Calculated properties

| crystal | symmetry | case | method | silver interstitial migration energy along the most favorable pathway (machine-learning potential) [eV] |
|---|---|---|---|---|
| Mg2SnSe4 | P2/m | ion: Ag, by: interstitial, directions: 1 | a learned potential (on structures that it relaxed and DFT didn't) | 0.62 |